Computed values

crystal, space group, theory, result
Ba3Pt2Cu intermetallic, Pnma, DFT (r2SCAN), shortest Pt–Cu distance 2.60 angstrom; shortest Ba–Pt distance 3.17 angstrom; shortest Ba–Cu distance 3.23 angstrom
Co2Pt intermetallic, Cmcm, DFT (r2SCAN), minimum Co–Co interatomic distance 2.51 angstrom; shortest Co–Pt distance 2.58 angstrom
MgGaAl intermetallic, F-43m, DFT (r2SCAN), shortest Ga–Al distance 2.68 angstrom; shortest Mg–Ga distance 2.68 angstrom
Sc2Ag3Au intermetallic, P4mm, DFT (r2SCAN), shortest Sc–Au distance 2.85 angstrom; shortest Sc–Ag distance 2.88 angstrom; minimum Ag–Ag interatomic distance 2.89 angstrom
Ca(SCN)2·4H2O, P3221, r2SCAN+rVV10, shortest O–H distance 0.97 angstrom; shortest C–N distance 1.17 angstrom; shortest C–S distance 1.64 angstrom; shortest Ca–O distance 2.41 angstrom
Na2SnS3·7H2O, P-1, r2SCAN+rVV10, shortest O–H distance 0.97 angstrom; shortest H–S distance 2.23 angstrom; shortest Na–O distance 2.32 angstrom; shortest Sn–S distance 2.33 angstrom
sodium silver zinc bromide (NaAgZn2Br6), C2/c, r2SCAN+rVV10, shortest Zn–Br distance 2.37 angstrom; shortest Ag–Br distance 2.79 angstrom; shortest Na–Br distance 2.87 angstrom
lead selenide (PbSe3), Pnma, r2SCAN+rVV10, minimum Se–Se interatomic distance 2.39 angstrom; shortest Pb–Se distance 3.02 angstrom
ruthenium germanide (RuGe), Pm-3m, DFT (r2SCAN), shortest Ru–Ge distance 2.61 angstrom
Ca2GaGeP, P21/m, r2SCAN+rVV10, shortest Ga–P distance 2.27 angstrom; shortest Ga–Ge distance 2.47 angstrom; shortest Ca–P distance 2.79 angstrom
scandium hafnium rhodium germanide (Sc2HfRh3Ge3), Amm2, DFT (r2SCAN), shortest Rh–Ge distance 2.52 angstrom; shortest Sc–Ge distance 2.76 angstrom; shortest Hf–Ge distance 2.78 angstrom
cesium silver nickel fluoride (CsAgNiF5), Imma, r2SCAN+U, shortest Ni–F distance 1.99 angstrom; shortest Ag–F distance 2.06 angstrom; shortest Cs–F distance 2.94 angstrom
Au2SiS3, Pnnm, r2SCAN+rVV10, shortest Si–S distance 2.15 angstrom; shortest Au–S distance 2.32 angstrom
ScFe2 intermetallic, Fd-3m, DFT (r2SCAN), minimum Fe–Fe interatomic distance 2.49 angstrom; shortest Sc–Fe distance 2.92 angstrom
Rb3Cd2Cl4F3, Imm2, r2SCAN+rVV10, shortest Cd–F distance 2.22 angstrom; shortest Cd–Cl distance 2.56 angstrom; shortest Rb–F distance 2.87 angstrom; shortest Rb–Cl distance 3.21 angstrom
titanium gold antimonide (Ti6AuSb2), P-62m, DFT (r2SCAN), shortest Ti–Au distance 2.58 angstrom; shortest Ti–Sb distance 2.77 angstrom
C15b AuBe5, -, DFT (r2SCAN), minimum Be–Be interatomic distance 2.15 angstrom; shortest Au–Be distance 2.53 angstrom
calcium lanthanum copper silicide (CaLaCu4Si2), P-6m2, DFT (r2SCAN), shortest Cu–Si distance 2.37 angstrom; shortest Ca–Cu distance 2.88 angstrom; shortest La–Cu distance 3.07 angstrom
Y3Cu2 intermetallic, Cmmm, DFT (r2SCAN), minimum Cu–Cu interatomic distance 2.59 angstrom; shortest Y–Cu distance 2.84 angstrom
RbBi(SO4)2, R-3, DFT (r2SCAN), shortest S–O distance 1.45 angstrom; shortest Bi–O distance 2.36 angstrom; shortest Rb–O distance 3.04 angstrom
TaNi6Al intermetallic, P63/mmc, DFT (r2SCAN), minimum Ni–Ni interatomic distance 2.43 angstrom; shortest Ni–Al distance 2.52 angstrom; shortest Ta–Ni distance 2.54 angstrom
YAuZnIn, F-43m, DFT (r2SCAN), shortest Au–In distance 2.98 angstrom; shortest Y–Au distance 2.98 angstrom; shortest Y–Zn distance 2.98 angstrom
PtAuSn2 intermetallic, Pmmn, DFT (r2SCAN), shortest Au–Sn distance 2.67 angstrom; shortest Pt–Sn distance 2.71 angstrom
SrCa4Cu2N4, P4/ncc, DFT (r2SCAN), shortest Cu–N distance 1.85 angstrom; shortest Ca–N distance 2.40 angstrom; shortest Sr–N distance 2.74 angstrom